Calculated properties

compound, method, remark, result
amorphous Si0.47N0.43O0.1 (ρ = 2.877 g/cm³), r²SCAN+rVV10, a learned potential made the glass, average N Born effective charge Z* -2.60 e; average O Born effective charge Z* -2.19 e; average Si Born effective charge Z* 2.84 e
amorphous Ta94Ga6 oxide, r²SCAN+rVV10, a learned potential made the glass, average Ga Born effective charge Z* 3.30 e; average O Born effective charge Z* -2.43 e; average Ta Born effective charge Z* 6.11 e
amorphous Si0.51B0.36Al0.13Ox, r²SCAN+rVV10, a learned potential made the glass; the cells have voids, average Al Born effective charge Z* 2.74 e; average B Born effective charge Z* 2.23 e; average O Born effective charge Z* -1.60 e; average Si Born effective charge Z* 3.25 e
amorphous Se0.58S0.29As0.13, r²SCAN+rVV10, a learned potential made the glass, average As Born effective charge Z* 1.67 e; average S Born effective charge Z* -0.50 e; average Se Born effective charge Z* -0.14 e
amorphous Hf0.51Zr0.29Y0.12Ti0.08Ox, r²SCAN+rVV10, a learned potential made the glass, average Hf Born effective charge Z* 5.00 e; average O Born effective charge Z* -2.52 e; average Ti Born effective charge Z* 4.70 e; average Y Born effective charge Z* 4.04 e; average Zr Born effective charge Z* 5.10 e
amorphous Al0.35Hf0.35Zr0.3Ox, r²SCAN+rVV10, a learned potential made the glass, average Al Born effective charge Z* 2.96 e; average Hf Born effective charge Z* 4.94 e; average O Born effective charge Z* -2.33 e; average Zr Born effective charge Z* 4.97 e
amorphous Si68Ca32 oxynitride with 18% N, r²SCAN+rVV10, a learned potential made the glass, average Ca Born effective charge Z* 2.38 e; average N Born effective charge Z* -2.10 e; average O Born effective charge Z* -1.81 e; average Si Born effective charge Z* 3.10 e
amorphous silicon aluminum oxynitride (Si0.54Al0.46O0.867N0.602), r²SCAN+rVV10, a learned potential made the glass, average Al Born effective charge Z* 2.76 e; average N Born effective charge Z* -2.23 e; average O Born effective charge Z* -1.89 e; average Si Born effective charge Z* 3.17 e
amorphous Ge20Sb20Si14Te46, r²SCAN+rVV10, a learned potential made the glass, average Ge Born effective charge Z* 1.55 e; average Sb Born effective charge Z* 1.39 e; average Si Born effective charge Z* 1.31 e; average Te Born effective charge Z* -1.69 e
amorphous hafnium yttrium oxynitride (Hf0.62Y0.38O0.886N0.616), r²SCAN+rVV10, a learned potential made the glass, average Hf Born effective charge Z* 4.57 e; average N Born effective charge Z* -3.19 e; average O Born effective charge Z* -2.61 e; average Y Born effective charge Z* 3.80 e
amorphous silicon calcium oxynitride (Si0.86Ca0.14O0.589N0.847), r²SCAN+rVV10, a learned potential made the glass, average Ca Born effective charge Z* 2.45 e; average N Born effective charge Z* -2.27 e; average O Born effective charge Z* -1.93 e; average Si Born effective charge Z* 3.16 e
amorphous Si78Y22 oxynitride with 73% N, r²SCAN+rVV10, a learned potential made the glass, average N Born effective charge Z* -2.50 e; average O Born effective charge Z* -2.15 e; average Si Born effective charge Z* 3.21 e; average Y Born effective charge Z* 3.69 e
amorphous Se0.83Sb0.1Ge0.07, r²SCAN+rVV10, a learned potential made the glass, average Ge Born effective charge Z* 2.51 e; average Sb Born effective charge Z* 2.56 e; average Se Born effective charge Z* -0.52 e
amorphous SiGeOx (Si:Ge = 90:10), r²SCAN+rVV10, a learned potential made the glass, average Ge Born effective charge Z* 3.17 e; average O Born effective charge Z* -1.59 e; average Si Born effective charge Z* 3.20 e
amorphous Ta0.65La0.35Ox, r²SCAN+rVV10, a learned potential made the glass, average La Born effective charge Z* 4.40 e; average O Born effective charge Z* -2.40 e; average Ta Born effective charge Z* 5.57 e
amorphous Hf52Zr31Si17 oxide, r²SCAN+rVV10, a learned potential made the glass, average Hf Born effective charge Z* 4.96 e; average O Born effective charge Z* -2.37 e; average Si Born effective charge Z* 3.60 e; average Zr Born effective charge Z* 5.05 e
amorphous Al0.61Si0.23Y0.16Ox, r²SCAN+rVV10, a learned potential made the glass, average Al Born effective charge Z* 2.72 e; average O Born effective charge Z* -1.83 e; average Si Born effective charge Z* 3.14 e; average Y Born effective charge Z* 3.58 e
amorphous Si61Al30Ge9 oxide, r²SCAN+rVV10, a learned potential made the glass, average Al Born effective charge Z* 2.67 e; average Ge Born effective charge Z* 3.20 e; average O Born effective charge Z* -1.65 e; average Si Born effective charge Z* 3.21 e
amorphous Si81Al12Zr7 oxynitride with 66% N, r²SCAN+rVV10, a learned potential made the glass, average Al Born effective charge Z* 2.88 e; average N Born effective charge Z* -2.40 e; average O Born effective charge Z* -2.01 e; average Si Born effective charge Z* 3.27 e; average Zr Born effective charge Z* 4.40 e
amorphous Si0.51P0.26Y0.23Ox, r²SCAN+rVV10, a learned potential made the glass, average O Born effective charge Z* -1.71 e; average P Born effective charge Z* 3.55 e; average Si Born effective charge Z* 3.31 e; average Y Born effective charge Z* 3.63 e
amorphous hafnium silicon oxynitride (Hf0.79Si0.21O1.797N0.135), r²SCAN+rVV10, a learned potential made the glass, average Hf Born effective charge Z* 4.86 e; average N Born effective charge Z* -2.85 e; average O Born effective charge Z* -2.34 e; average Si Born effective charge Z* 3.53 e
amorphous Ge23Te48Se29, r²SCAN+rVV10, a learned potential made the glass, average Ge Born effective charge Z* 2.34 e; average Se Born effective charge Z* -1.52 e; average Te Born effective charge Z* -0.20 e
amorphous Ti50Ta26Zr24 oxide, r²SCAN+rVV10, a learned potential made the glass, average O Born effective charge Z* -2.58 e; average Ta Born effective charge Z* 6.15 e; average Ti Born effective charge Z* 5.09 e; average Zr Born effective charge Z* 5.49 e
amorphous silicon-tellurium (40 at.% Si and 60 at.% Te), r²SCAN+rVV10, a learned potential made the glass, average Si Born effective charge Z* 1.37 e; average Te Born effective charge Z* -0.92 e
amorphous Si0.68Al0.21Y0.11Ox, r²SCAN+rVV10, a learned potential made the glass, average Al Born effective charge Z* 2.68 e; average O Born effective charge Z* -1.71 e; average Si Born effective charge Z* 3.23 e; average Y Born effective charge Z* 3.48 e
amorphous Sn65Zn25Ga10 oxide, r²SCAN+rVV10, a learned potential made the glass, average Ga Born effective charge Z* 3.03 e; average O Born effective charge Z* -2.07 e; average Sn Born effective charge Z* 4.08 e; average Zn Born effective charge Z* 2.23 e
amorphous aluminum zirconium oxynitride (Al0.79Zr0.21O1.07N0.357), r²SCAN+rVV10, a learned potential made the glass, average Al Born effective charge Z* 2.81 e; average N Born effective charge Z* -2.48 e; average O Born effective charge Z* -2.14 e; average Zr Born effective charge Z* 4.52 e
amorphous Se0.43As0.29Ge0.28, r²SCAN+rVV10, a learned potential made the glass, average As Born effective charge Z* 0.21 e; average Ge Born effective charge Z* 2.14 e; average Se Born effective charge Z* -1.51 e
amorphous Ta0.55La0.18Nb0.16Hf0.11Ox, r²SCAN+rVV10, a learned potential made the glass, average Hf Born effective charge Z* 5.26 e; average La Born effective charge Z* 4.57 e; average Nb Born effective charge Z* 5.60 e; average O Born effective charge Z* -2.45 e; average Ta Born effective charge Z* 5.85 e
amorphous Si0.94Ca0.06Ox, r²SCAN+rVV10, a learned potential made the glass, average Ca Born effective charge Z* 2.31 e; average O Born effective charge Z* -1.62 e; average Si Born effective charge Z* 3.20 e
amorphous Ga0.4Sn0.36Zn0.24Ox, r²SCAN+rVV10, a learned potential made the glass, average Ga Born effective charge Z* 3.02 e; average O Born effective charge Z* -2.04 e; average Sn Born effective charge Z* 4.00 e; average Zn Born effective charge Z* 2.20 e
amorphous Se0.53Sb0.29Te0.1Ge0.08, r²SCAN+rVV10, a learned potential made the glass, average Ge Born effective charge Z* 2.64 e; average Sb Born effective charge Z* 3.17 e; average Se Born effective charge Z* -1.92 e; average Te Born effective charge Z* -1.14 e